{"compound": "ordered NaBiTe1.5Se0.5", "space_group": "Imm2", "method": "MACE-MPA-0 (machine-learned potential)", "remark": "without LO-TO splitting", "ω_max(Γ) [1/cm]": 154}